DFT results

Al substituting for Hf in a TiN(111)/monoclinic HfO2(001)/TiN(111) stack, 7.5 Å from the electrode's outer plane at interface 2, in the monoclinic HfO2, at a site bonded to 7 O, 6.3×10¹³ per cm² | LAK (remark: one site in one model; not checked against measurements) | ΔH_f at the electrode Fermi level vs. fcc Al and hcp Hf: 1.68 eV
fluorine on the oxygen site in an amorphous HfO2/amorphous SiO2 stack between TiN(001) electrodes with 1.7 excess oxygen atoms per nm², 5.4 Å from the electrode's outer plane at interface 1 (with the amorphous HfO2), in the amorphous HfO2, at a site bonded to 4 Hf, 8.6×10¹³ per cm² | LAK (remark: one site in one model; includes another atom's leaving its site; includes a wider rearrangement of the stack; not checked against measurements) | E_f at the electrode's E_F (F2 and O2 molecule references): -0.07 eV
H_O in the Ru(0001)/a-HfO2/Ru(0001) stack, 9.0 Å from the electrode's outer plane at interface 1, in the amorphous HfO2, at a site bonded to 3 Hf, 10.5×10¹³ per cm² | HSE06 (remark: one site in one model; includes another atom's leaving its site; includes a wider rearrangement of the stack; a lone defect's would differ; run without spin; not checked against measurements) | E_f at the electrode's E_F (H2 and O2 molecule references): 2.83 eV